{"formula": "SrSnO3", "sg": "C2/m", "xc": "r²SCAN", "elastic constant (C11) [GPa]": 156, "elastic constant (C12) [GPa]": 98.2, "elastic constant (C13) [GPa]": 70.8, "elastic constant (C22) [GPa]": 223, "elastic constant (C23) [GPa]": 87.7, "elastic constant (C33) [GPa]": 172}
{"formula": "Sr2Cu3O2Se2", "sg": "I4/mmm", "xc": "r²SCAN", "elastic constant (C11) [GPa]": 165, "elastic constant (C12) [GPa]": 64.1, "elastic constant (C13) [GPa]": 44.4, "elastic constant (C33) [GPa]": 96.3, "elastic constant (C44) [GPa]": 36.8, "elastic constant (C66) [GPa]": 52.3}
{"formula": "Ba3WO6", "sg": "P2_1/c", "xc": "r²SCAN", "elastic constant (C44) [GPa]": 33.8, "elastic constant (C55) [GPa]": 29.6, "elastic constant (C66) [GPa]": 47.9, "elastic constant (C15) [GPa]": -6.7, "elastic constant (C25) [GPa]": 13.2, "elastic constant (C35) [GPa]": -10.6}
{"formula": "Ti3TaIn2", "sg": "P4/mmm", "xc": "r²SCAN", "elastic constant (C11) [GPa]": 156, "elastic constant (C12) [GPa]": 107, "elastic constant (C13) [GPa]": 85.9, "elastic constant (C33) [GPa]": 138, "elastic constant (C44) [GPa]": 90.4, "elastic constant (C66) [GPa]": 75.8}